alpha-cristobalite SiO2 (101) surface, single silanol coverage 4.9 /nm², reaction O-Zr(NMe2)3* + O3 → O-Zr(NMe2)2(NMeCH2-OOOH)* (oxidant's insertion; following O-H* + Zr(NMe2)4 → O-Zr(NMe2)3* + HNMe2; the grafted Zr is bonded to one O and one OH of the surface), 1.63 nm² cell / rev-vdW-DF2//r2SCAN+rVV10 (remark: not checked against measurements; a higher saddle may lie on the way; a lower path may exist; a spin crossing wasn't calculated; an electron probably moves on adsorption; its electronic state is in doubt; one determinant describes ozone poorly; other bonds change too; the starting surface has a lower form; the surface has already gained unpaired spins) / activation barrier relative to the adsorbed state: 0.94 eV